First-principles data

diamond cubic silicon, complex of B on a lattice site and an interstitial Cr atom, charge 0, spin 5/2, about C3v symmetry, nucleus: Si with 4 Si at 2.34 to 2.46 Å and 1 Cr at 2.48 Å, 2.48 Å from the atom with the most spin, mean of 3 alike by HSE06 hybrid DFT (remark: the isotropic part lacks core polarization) → ²⁹Si isotropic hyperfine coupling constant 7.60 MHz, anisotropic ²⁹Si hyperfine constant b (A∥ = a + 2b) -0.87 MHz